When an O atom (bonded to 4 In; 3.77 Å from the defect) at an O vacancy (charge +2; the missing O was bonded to 2 In and 2 Zn; nearest metals In at 2.0 Å, Zn at 2.2 Å, Zn at 2.3 Å, Ga at 3.4 Å and Ga at 3.8 Å) in low-density amorphous InGaZnO4 (5.24 g/cm³) is calculated with r²SCAN (remark: such values missed their lab check; a learned potential made the glass; includes a lasting rearrangement of the glass), the ¹⁷O NMR quadrupolar coupling parameter C_Q is 1.50 MHz and the η_Q is 0.87.

When an O atom (bonded to 2 In, 1 Ga and 1 Zn; 3.48 Å from the defect) at an O vacancy (charge +2; the missing O was bonded to 1 In, 1 Ga and 2 Zn; nearest metals Zn at 1.9 Å, Ga at 2.0 Å, In at 2.0 Å, Zn at 2.7 Å and Zn at 3.7 Å) in amorphous indium gallium zinc oxide with an atomic ratio of In:Ga:Zn = 2:1:1 is calculated with r²SCAN (remark: such values missed their lab check; a learned potential made the glass; includes a lasting rearrangement of the glass), the ¹⁷O NMR quadrupolar coupling parameter C_Q is -2.18 MHz and the η_Q is 0.76.

When an O atom (bonded to 2 In and 1 Ga; 3.98 Å from the defect) at an O vacancy holding one H (charge -1; as H on metal; the missing O was bonded to 3 In and 1 Ga; nearest metals Ga at 1.4 Å, In at 2.0 Å, In at 2.5 Å, In at 3.6 Å and Ga at 3.9 Å) in amorphous In-Ga-Zn oxide (In:Ga:Zn = 3:1:1) is calculated with LAK on r2SCAN geometries (remark: such values missed their lab check; a learned potential made the glass; metals trap two of the electrons, and in HSE06 such forms are almost never as stable as charge +1), the ¹⁷O NMR quadrupolar coupling parameter C_Q is -2.82 MHz.

When an O atom (of a hydroxyl; neighbours Ga at 1.95 Å (which has 3 O), Zn at 2.26 Å (4 O), In at 2.35 Å (5 O); H at 1.022 Å; 1.02 Å from the defect) at interstitial H (charge -1; as a hydroxyl; nearest metals Zn at 2.3 Å, Ga at 2.3 Å, Zn at 2.6 Å, Zn at 2.7 Å and In at 2.7 Å) in amorphous indium gallium zinc oxide with an atomic ratio of In:Ga:Zn = 4:2:3 is calculated with LAK on r2SCAN geometries (remark: such values missed their lab check; a learned potential made the glass; metals trap two of the electrons, and in HSE06 such forms are almost never as stable as charge +1), the ¹⁷O NMR quadrupolar coupling parameter C_Q is -2.81 MHz and the η_Q is 0.27.

When an O atom (bonded to 1 In and 2 Ga; 3.52 Å from the defect) at interstitial H (charge +1; as a hydroxyl; nearest metals In at 2.6 Å, Ga at 2.8 Å, In at 2.8 Å, Ga at 3.0 Å and Ga at 3.0 Å) in non-crystalline In-Ga oxide of metal composition In:Ga = 1:1 is calculated with r²SCAN (remark: such values missed their lab check; a learned potential made the glass), the ¹⁷O NMR quadrupolar coupling parameter C_Q is 4.92 MHz and the η_Q is 0.38.

We ran r²SCAN on an O atom (bonded to 2 In and 1 Ga; 3.99 Å from the defect) at an O vacancy holding one H (charge -1; as H on metal; the missing O was bonded to 1 In and 2 Zn; nearest metals Zn at 1.6 Å, Zn at 1.9 Å, In at 2.0 Å, Zn at 3.0 Å and Zn at 3.1 Å) in amorphous indium gallium zinc oxide with an atomic ratio of In:Ga:Zn = 1:1:2 (remark: such values missed their lab check; a learned potential made the glass; it may ionize in a larger cell; metals trap two of the electrons, and in HSE06 such forms are almost never as stable as charge +1) and found that its ¹⁷O NMR quadrupolar coupling parameter C_Q is 5.14 MHz and its η_Q is 0.40.

When an O atom (bonded to 1 In, 2 Ga and 1 Zn; 2.46 Å from the defect) at an O vacancy holding one H (charge +1; as H on metal; the missing O was bonded to 2 In, 1 Ga and 1 Zn; nearest metals In at 1.8 Å, Zn at 2.2 Å, Ga at 2.2 Å, In at 2.5 Å and Zn at 3.4 Å) in amorphous In-Ga-Zn oxide (In:Ga:Zn = 1:3:6) is calculated with r²SCAN (remark: such values missed their lab check; a learned potential made the glass; includes a lasting rearrangement of the glass; the sign means little, as η is near 1), the ¹⁷O NMR quadrupolar coupling parameter C_Q is 2.77 MHz and the η_Q is 0.90.

When an O atom (neighbours Ga at 1.90 Å (which has 4 O), In at 2.23 Å (5 O), In at 2.26 Å (6 O), In at 2.28 Å (6 O); 3.59 Å from the defect) at an O vacancy holding one H (charge -1; as H on metal; the missing O was bonded to 1 In and 2 Ga; nearest metals Zn at 1.7 Å, In at 1.8 Å, In at 2.3 Å, In at 2.4 Å and Ga at 3.5 Å) in amorphous In-Ga-Zn oxide (In:Ga:Zn = 4:1:1) is calculated with r²SCAN (remark: such values missed their lab check; a learned potential made the glass; metals trap two of the electrons, and in HSE06 such forms are almost never as stable as charge +1), the ¹⁷O NMR quadrupolar coupling parameter C_Q is 2.14 MHz and the η_Q is 0.16.

When an O atom (bonded to 3 In at 2.01 to 2.22 Å) in amorphous indium gallium zinc oxide with an atomic ratio of In:Ga:Zn = 10:1:1 (pristine, quenched model 4) is calculated with HSE06 on r2SCAN geometries (remark: such values missed their lab check; a learned potential made the glass), the ¹⁷O NMR quadrupolar coupling parameter C_Q is 4.00 MHz.

When an O atom (bonded to 3 In and 1 Ga at 2.04 to 2.22 Å) in amorphous indium gallium zinc oxide with an atomic ratio of In:Ga:Zn = 1:2:1 (pristine, quenched model 4) is calculated with r2SCAN with semicore states (remark: such values missed their lab check; a learned potential made the glass), the ¹⁷O NMR quadrupolar coupling parameter C_Q is 1.42 MHz.

We ran r2SCAN with semicore states on an O atom (bonded to 2 Ga and 1 Zn at 1.84 to 2.01 Å) in amorphous indium gallium zinc oxide with an atomic ratio of In:Ga:Zn = 1:3:2 (pristine, quenched model 5) (remark: such values missed their lab check; a learned potential made the glass) and found that its ¹⁷O NMR quadrupolar coupling parameter C_Q is 3.76 MHz.

We ran HSE06 on r2SCAN geometries on an O atom (bonded to 4 Zn; 3.37 Å from the defect) at an O vacancy holding one H (charge -1; as H on metal; the missing O was bonded to 4 Zn; nearest metals Zn at 1.6 Å, Zn at 1.8 Å, Zn at 1.9 Å, Zn at 2.1 Å and Zn at 2.9 Å) in non-crystalline Ga-Zn oxide of metal composition Ga:Zn = 1:2 (remark: such values missed their lab check; a learned potential made the glass; it may ionize in a larger cell; metals trap two of the electrons, and in HSE06 such forms are almost never as stable as charge +1) and found that its ¹⁷O NMR quadrupolar coupling parameter C_Q is -2.64 MHz.